First-principles data

CuPt-ordered GaAs0.5Sb0.5, biaxial ε_∥ = -0.75%, (0001) plane by DFT (r2SCAN) -> a-axis lattice constant 4.147 Å, unit-cell parameter c 20.55 Å, theoretical density 5.471 g cm⁻³, avg. NN distance r_NN 2.501 Å, shortest Ga–neighbor distance in the first coordination shell 2.452 Å, maximum distance from Ga to its first-shell neighbors 2.654 Å
LaMn2Ge2 (I4/mmm), biaxial ε_∥ = -1.5%, (001) plane by DFT (PBE) -> volume 18.1 Å³/atom
NbVTi2Si4 (Pmmm) by DFT (PBEsol) -> formation energy per atom -0.50 eV per atom
ordered Mg0.5Zn0.5Si0.5Ge0.5O3 (R3), biaxial ε_∥ = +1.5%, (0001) plane by DFT (PBE) -> strain along the (0001) plane normal -0.779 %
NbMoSe3Te (P3m1), (0001)-plane biaxial strain: +2%, cell clamped out of plane by r2SCAN+D3(BJ) -> total energy per atom referenced to zero strain 9.829 meV atom⁻¹, ⟨σ_∥⟩ (tension positive) 3.617 GPa
TiPtS4 (P2/m) by SevenNet-l3i5+D3(BJ) (machine-learned potential) -> bulk modulus B 62 GPa
CrFeHgZn (P4mm) by MS2 (remark: not the ground state) -> net magnetization 1.40 μ_B/atom
Ni2InSb3O8 (Ama2) by PBE+U -> net magnetization 0.00 μ_B/atom
wurtzite SiC, wurtzite-type initial configuration by MEAM (force field) -> relative energy vs. the sphalerite-type polymorph 8.50 meV atom⁻¹
ordered In0.4Ga0.6Sb (Imm2), -3.6% [100] uniaxial strain by DFT (r2SCAN) -> maximum distance from Ga to its first-shell neighbors 2.669 Å, average strain perpendicular to the loading direction 0.884 %
Ba2SnTiO6 (Amm2), biaxial ε_∥ = +0.5%, (001) plane by GW (G0W0 from PBE) -> calculated band gap 3.66 eV
Ta3VC4 (P21/m) by DFT (PBEsol) -> a-axis lattice constant 5.360 Å, b-axis length 3.100 Å, unit-cell parameter c 10.25 Å, theoretical density 12.70 g cm⁻³, avg. NN distance r_NN 2.162 Å, ∠(a, c) of the conventional cell 99.79 degrees
RuRhCo2 (C2/m), (100)-plane biaxial strain: +2%, cell clamped out of plane by PET-OMat-S (machine-learned potential) -> total energy per atom referenced to zero strain 14.12 meV atom⁻¹, ⟨σ_∥⟩ (tension positive) 8.662 GPa
Ti4IrNi3Si4 (Pm) by MACE-MPA-0 (machine-learned potential) (remark: without LO-TO splitting) -> maximum zone-center phonon frequency (no LO-TO splitting) 380 cm⁻¹
Re3B (Cmcm), -1.5% [100] uniaxial strain by PET-MAD-S 1.6 (machine-learned potential) -> total energy per atom referenced to zero strain 2.859 meV atom⁻¹, uniaxial stress (+ tensile, − compressive) -4.972 GPa
18R-ZnS (R3m), +1% uniaxial strain along [0001] by DFT (PBEsol) -> average strain perpendicular to the loading direction -0.241 %